First-principles data

At the r2SCAN meta-GGA level, the 197Au Mössbauer spectrum of Ca8Au2In (space group C2/m) shows a quadrupolar splitting for Au of -0.61 mm/s, a Vzz at the Au nucleus of -5.54 ×10²¹ V/m² and a ηQ(Au) of 0.46.

According to DD-RSH-CAM, iodine incorporated on the selenium sublattice (I_Se) in RuPSe (space group P21/c) has an ε(1+/0) − Ev of 0.30 eV, an Ec − ε(1+/0) of 0.33 eV, an ε(0/1-) − Ev of 0.44 eV and an Ec − ε(0/1-) of 0.18 eV.

At the r2SCAN+rVV10 level, CoLa4C (space group P2/m) shows a total DOS at the Fermi energy of 0.54 per eV per atom and a Sommerfeld constant without mass enhancement of 7.62 mJ/(mol K²).

At the r2SCAN meta-GGA level, CuAgAl (space group I4mm) shows a lowest plasmon frequency of 12.49 eV.

According to HSE06 with a spin-orbit shift, a BiTeCl/In2Se3-oct van der Waals heterostructure has a computed Eg(bottom layer) of 1.504 eV and a computed Eg(top layer) of 1.337 eV.

According to r2SCAN meta-GGA, HgMn(SeCN)4 (space group I-4) has a Vzz at the C nucleus of -3.81 ×10²¹ V/m².

At the r2SCAN+rVV10 with HSE06 band edges level, fluorine incorporated on the selenium sublattice (F_Se) in As2TeSe2 (space group C2/m) (4i site at (0.14, 0, 0.97), under the growth conditions most favorable for the defect) shows an energy of formation for net charge +1 with the electron chemical potential at the VBM of 0.33 eV and an energy of formation for net charge -1 with the electron chemical potential at the VBM of 2.02 eV.

According to r2SCAN meta-GGA, Ir-193 Mossbauer data on Al4IrGe (space group I41/amd) has a quadrupolar splitting for Ir of -0.14 mm/s.

According to r2SCAN with spin–orbit coupling, IrRh2Cr (space group Ama2) has a magnetocrystalline anisotropy constant of 1.88 MJ/m³ and an E_MAE of 0.64 meV per magnetic atom.

According to r2SCAN meta-GGA, the 193Ir Mössbauer spectrum of SrMg3Ir (space group P4/nmm) has a quadrupolar splitting for Ir of -0.13 mm/s, a Vzz at the Ir nucleus of -0.82 ×10²¹ V/m² and a ηQ(Ir) of 0.00.

At the r2SCAN+U level, Ti2MnGeO6 (space group R3) shows a u_rms of O along c at 298 K of 0.108 Å and a root-mean-square displacement of oxygen perpendicular to the c axis at 298 K of 0.088 Å.

According to r2SCAN with HSE06 band edges, interstitial Bi in Bi2Mo3O12 (space group P21/c) (remark: further charges may be stable) has an unpaired electron count at charge +1 of 2.

According to r2SCAN meta-GGA, ZnIrMg2 (space group Cmcm) has an absolute value of the nuclear quadrupole coupling constant of iridium of 189 MHz and a highest Ir NQR frequency of 101 MHz.

According to r2SCAN with HSE06 band edges, vanadium incorporated on the yttrium sublattice in strontium yttrate (SrY2O4) (space group Fd-3m) has an ε(2+/1+) − Ev of 2.22 eV, an Ec − ε(2+/1+) of 3.05 eV, an ε(1+/0) − Ev of 3.09 eV, an Ec − ε(1+/0) of 2.19 eV, an ε(0/1-) − Ev of 4.11 eV and an Ec − ε(0/1-) of 1.16 eV.

At the r2SCAN+U level, SrBiMnFeO6 (space group R3) shows a largest gap in the phonon spectrum of 69 cm-1.

According to r2SCAN+rVV10, CoSb3 (110) on a PbSe (110) substrate has an ideal work of separation of 0.60 J/m².

According to r2SCAN meta-GGA, SnZnCu2Se3S (space group P1) has a Sn rms displacement from equilibrium along a, ⟨u_a²⟩^(1/2), at 298 K of 0.097 Å, an rms displacement of Sn along the b axis at 298 K of 0.097 Å, a u_rms of Sn along c at 298 K of 0.096 Å, a Se rms displacement from equilibrium along a, ⟨u_a²⟩^(1/2), at 298 K of 0.098 Å, an rms displacement of Se along the b axis at 298 K of 0.100 Å and a u_rms of Se along c at 298 K of 0.101 Å.

According to r2SCAN+rVV10, IrAg2KCl6 (space group R-3) has a Vzz at the Ir nucleus of 0.43 ×10²¹ V/m², a ηQ(Ir) of 0.00, an absolute value of the nuclear quadrupole coupling constant of iridium of 8.43 MHz and a highest Ir NQR frequency of 4.21 MHz.

According to r2SCAN with spin–orbit coupling, Pt6Ni5 (space group P2/m) has a magnetocrystalline anisotropy constant of 5.46 MJ/m³, an E_MAE of 1.0 meV per magnetic atom, an anisotropy field of 26 T, a magnetic hardness parameter κ of 5.01 and a theoretical limit of the magnetic energy product (BH)_max of 54 kJ/m³.

At the r2SCAN meta-GGA level, CoFe2MgC (space group P4/mmm) shows a total DOS at the Fermi energy of 0.34 per eV per atom and a Sommerfeld constant without mass enhancement of 3.95 mJ/(mol K²).

According to HSE06 with spin–orbit coupling, Zr2N2Se (space group P63/mmc) has an undoped conductivity σ divided by scattering time τ at 600 K of 8.6e-05 ×10¹⁸ per Ω m s and an undoped conductivity σ divided by scattering time τ at 900 K of 0.0063 ×10¹⁸ per Ω m s.

At the r2SCAN with spin–orbit coupling level, Mn3C2 (space group R-3c) shows an orbital moment of Mn for c-axis magnetisation of 0.018 μB and an orbital moment μL of Mn for spins parallel to the a axis of 0.016 μB.

At the r2SCAN with spin–orbit coupling level, MnNbGe (space group P4/nmm) shows a magnetocrystalline anisotropy constant of 1.09 MJ/m³, an E_MAE of 0.30 meV per magnetic atom, an anisotropy field of 4.4 T, a magnetic hardness parameter κ of 1.89 and a theoretical limit of the magnetic energy product (BH)_max of 76 kJ/m³.

At the HSE06 with spin–orbit coupling level, PtCaGe2 (space group Immm) shows an intrinsic Saa(900 K) of -1 uV/K.

According to r2SCAN meta-GGA, Sc4MgIr2Cu (space group R-3m) has an absolute value of the nuclear quadrupole coupling constant of iridium of 27.6 MHz and a highest Ir NQR frequency of 13.8 MHz.

According to r2SCAN meta-GGA, CsTlNpF6 (space group P312) has a m(Np) of 2.58 μB.

At the r2SCAN+rVV10 with HSE06 band edges level, Pm-3m PdCu3(100) on P4/nmm BiOF(001) (remark: this method failed a lab check: a barrier's change between two metals on one substrate) shows an n-type Schottky barrier of 0.84 eV.

At the r2SCAN with spin–orbit coupling level, electrons as charge carriers in zinc monosulfide (ZnS) (space group P3m1) shows a Seebeck coefficient at room temperature and a carrier concentration of 1e+18 cm⁻³ of -288 uV/K, a Seebeck coefficient at room temperature and a carrier concentration of 1e+19 cm⁻³ of -116 uV/K and a Seebeck coefficient at room temperature and a carrier concentration of 1e+20 cm⁻³ of -30 uV/K.

According to r2SCAN+rVV10, Y6AuBi2 (space group P-62m) has a Vzz at the Au nucleus of 13.9 ×10²¹ V/m², a ηQ(Au) of 0.00, an absolute value of the nuclear quadrupole coupling constant of gold of 184 MHz and a highest Au NQR frequency of 92.0 MHz.

At the r2SCAN+rVV10 and r2SCAN level, Bi2WO10Te2 (space group C2/c) shows a polaron-renormalized electron effective mass of 2.4 m₀.

At the r2SCAN meta-GGA level, PbLiP3O9 (space group P-1) (at a temperature of 300 K) shows a median phonon lifetime (heat-carrying modes, minimum-κ direction) of 5.6 ps.

According to r2SCAN+rVV10 with HSE06 band edges, the Sc2Te3 (001)/Pb2ZrTiO6 (100) [perovskite (110)] interface (remark: this method missed its lab check) has a band offset CBM(film) − CBM(substrate) of -0.15 eV.